| crystal | symmetry | system | method | remark | electron effective mass [mₑ] |
|---|---|---|---|---|---|
| Ca3Sn2GeF18 | R32 | - | vdW-DF2 | - | 0.72 |
| Cu2BiAlSe4 | I-42m | at the lattice parameters of Cu2TlAlSe4 | N12 | - | 0.68 |
| Al6Si5 | R-3c | - | PBEsol | - | 0.25 |
| TiSi2O6 | C2 | under +3.6% shear between [001] and [010] | rSCAN | doubtful | 6.72 |